DFT results

r²SCAN predicts that an O atom (bonded to 2 Ga and 1 Zn; 2.08 Å from the defect) at an O vacancy holding two H (charge +2; as one H on metal and a hydroxyl; the missing O was bonded to 2 In, 1 Ga and 1 Zn; nearest metals Ga at 1.9 Å, In at 2.2 Å, In at 2.6 Å, Zn at 2.6 Å and Zn at 3.5 Å) in a-InGaZnO4 at a low density of 4.75 g/cm³ (remark: such values missed their lab check; a learned potential made the glass) has a ¹⁷O C_Q of -4.28 MHz and an electric field gradient asymmetry parameter of 0.84.